First-principles data

| compound | space group | system | measured | theory | remark | result |
|---|---|---|---|---|---|---|
| Ga5Al3GeO14 | P1 | - | - | r²SCAN | - | computed energy gap 4.05 eV |
| triclinic copper manganese aluminum oxide CuMn2AlO6 | P-1 | - | - | r2SCAN+U | - | volume per atom 10.8 A^3/atom |
| rhombohedral strontium lanthanum zirconium nitride SrLa6Zr7N14 | R-3 | - | - | r²SCAN | - | enthalpy of formation -1.73 eV atom⁻¹ |
| GaS2 | P-1 | Zn on Ga's site | - | the study of a defect (r2SCAN+rVV10, against HSE06's band edges, with one trapped carrier's self-interaction removed) | - | E_form (mid-gap Fermi level, growth conditions favoring the defect) 0.07 eV |
| monoclinic Nb11WB12O | Pm | NM calculation | - | r²SCAN | - | computed energy gap 0.00 eV |
| tetragonal praseodymium samarium germanide Pr3Sm2Ge3 | P4/m | - | - | r²SCAN | 4f moments left out | maximum magnetic moment on an individual atom 0.27 μB; saturation magnetization 0.15 T; magnitude of the spin polarisation P at the Fermi energy 40 %; ferromagnetic stabilization energy relative to the lowest competing magnetic order 4 meV per magnetic atom |
| monoclinic calcium titanium tantalum nitride CaTi2Ta4N10 | Cm | compare: mixture | - | GGA-PBEsol | - | PBEsol band gap 0.90 eV |
| orthorhombic intermetallic AcRh | Cmcm | - | - | r²SCAN | - | Wulff shape elongation 1.04; flatness of the equilibrium crystal habit 1.4; surface area fraction of the dominant form on the equilibrium crystal shape 46 %; weighted surface energy γ̄ (Wulff shape) 0.82 J m⁻²; nanoparticle formation energy (size 5 nm) -0.515 eV atom⁻¹; Wulff shape sphericity Ψ 0.89 |
| PdIn2 | Im-3m | - | - | r²SCAN | - | volumetric mass density 8.92 g/cm³; formation energy with respect to competing phases 60 meV atom⁻¹; energy of cohesion 3.40 eV atom⁻¹; density of states at the Fermi level 0.25 per eV per atom |
| Sc2FeRu2Al | Cmcm | - | - | r²SCAN | - | incompressibility 146 GPa |
| cubic iron manganese silicide Fe2MnSi | Fm-3m | neutral vacant Fe site | - | r²SCAN | - | change in total supercell magnetisation on introducing a vacancy 0.26 μB |
| hexagonal strontium rhodium copper arsenide Sr6RhCu5As6 | P-62m | - | - | HSE | - | enthalpy of formation -0.92 eV atom⁻¹ |
| Nd8PoO3(AsO4)7F | P1 | - | - | r²SCAN | - | volume per atom 13.6 A^3/atom |
| YMnFeO4 | P2/m | - | - | r²SCAN | - | weighted surface energy γ̄ (Wulff shape) 0.77 J m⁻²; surface area fraction of the dominant form on the equilibrium crystal shape 50 %; flatness of the equilibrium crystal habit 1.07; Wulff shape elongation 1.18; Wulff shape sphericity Ψ 0.84; nanoparticle formation energy (size 5 nm) -2.459 eV atom⁻¹ |
| monoclinic lead selenate | C2/c | (110) slab | - | r2SCAN+rVV10 | - | surface formation energy 0.49 J m⁻² |
| trigonal niobium diboride | P-3m1 | (0001) slab | NbB2 (P6/mmm): work function = 4.03 eV (extrapolated to 0 K from linear high-temperature dependence) | GGA-PBEsol | - | work function 6.38 eV |
| orthorhombic cobalt nickel boride CoNi2B | Pnma | - | - | r²SCAN | - | volumetric mass density 8.40 g/cm³; formation energy with respect to competing phases 55 meV atom⁻¹; energy of cohesion 5.22 eV atom⁻¹; density of states at the Fermi level 0.64 per eV per atom |
| CaAlSiN3 | Cc | (111) surface | - | r²SCAN | may be polar | surface formation energy 2.21 J m⁻² |
| rhombohedral (SF6)(F2) | R-3 | (10-10) slab | - | r2SCAN+rVV10 | - | surface formation energy 0.09 J m⁻² |
| YAM (YAM) | - | (20-1) slab | - | r²SCAN | - | surface formation energy 1.34 J m⁻² |
| cubic intermetallic CaIn3 | Pm-3m | - | - | MS2 | - | computed energy gap 0.00 eV |
| Fe6GaTe2 | Cmcm | - | - | r²SCAN | - | volume per atom 17.3 A^3/atom |
| cubic praseodymium copper antimonide Pr3Cu3Sb4 | I-43d | (110) slab | - | RPBE | - | ΔE_C (RPBE) 3.06 eV |
| cubic intermetallic HoGa3 | Pm-3m | - | - | HSE | - | enthalpy of formation -0.56 eV atom⁻¹ |
| triclinic Li2Mg5BeIn2Te10 | P1 | - | - | the study of doping limits (r2SCAN+rVV10, against HSE06's band edges) | - | p-type pinning energy relative to the VBM 1.01 eV; n-type dopability limit below the conduction-band minimum (CBM) 1.01 eV; doping limit (lesser of n-type and p-type) 1.01 eV |
| triclinic Ta2Mo16H3Te24 | P-1 | (100) slab | - | r²SCAN | - | surface formation energy 0.32 J m⁻² |
| monoclinic potassium tantalum tungsten telluride KTaW2Te3 | P2_1/m | (100) slab | - | r2SCAN+rVV10 | - | work function 4.14 eV |
| triclinic CsLiNi12Sb2O18 | P-1 | - | - | r2SCAN+U | - | volumetric mass density 5.79 g/cm³; formation energy with respect to competing phases 29 meV atom⁻¹ |
| rhombohedral intermetallic La2Co5Ga2 | R-3m | (10-11) slab | - | r²SCAN | - | surface formation energy 1.24 J m⁻² |
| triclinic magnesium indium chromium nitride Mg3In28CrN32 | P1 | (1-10) slab, NM calculation | - | r²SCAN | - | surface formation energy 1.27 J m⁻² |
| orthorhombic palladium thallium germanide Pd5Tl2Ge | Pbam | - | - | r²SCAN | - | total magnetic moment per atom 0.00 μ_B/atom |
| cubic intermetallic MoCo2Zn | Fm-3m | - | - | r²SCAN | - | volumetric mass density 9.40 g/cm³; formation energy with respect to competing phases 68 meV atom⁻¹; energy of cohesion 4.08 eV atom⁻¹; density of states at the Fermi level 0.26 per eV per atom |